CaAlLaGa (F-43m, #216); DFT (r2SCAN); mean atomic volume 26 Å3/atom
VNi$_5$ (C2/m, #12), +0.5% uniaxial strain along [001]; DFT (r2SCAN); N(E) within ~0.2 eV of E$_F$ 0.996 states/eV per atom
MgZnO$_2$ (R3m, #160); DFT (LDA); mean atomic volume 12 Å3/atom
Zr$_3$TaCN$_3$ (Amm2, #38); hybrid DFT (HSE06); theoretical VBM–CBM gap 0.0 eV